Computed values

With PBEsol on HSE06 geometries, we obtain for a complex of Ti on the Hf site and S on the O site (TiHf–SO) in m-hafnium oxide (charge -1, spin 1/2, on the O site with 3 Hf at a mean 2.08 Å, about C1 symmetry, nucleus: O with 1 Ti at 2.02 Å and 3 Hf at 2.10 to 2.20 Å, 2.02 Å from the atom with the most spin) (remark: the sign means little, as η is near 1) a quadrupolar coupling constant χ of oxygen-17 of 0.68 MHz.